Simulation summary

PBEsol predicts that Sr3Ge2O7 (I4/mmm) (uniaxial strain ε = +3% along [110]) has a CBM effective mass of 0.34 m_0.

optB88-vdW predicts that Mg2HfZrIr2Ga2 (P-4m2) has a near-Fermi-level density of states (DOS, window half-width ≈ 0.2 eV) of 0.438 states/eV per atom.

PBEsol gives Na2MnSnSe4 (I-4) (uniaxial strain ε = +2.4% along [001]) an avg. transverse strain εT of -0.732 %.

HSE06 predicts that Y4BiS3 (I4/mmm) (remark: without LO-TO splitting) has a highest phonon wavenumber at q = 0 (without LO–TO splitting) of 329 cm⁻¹.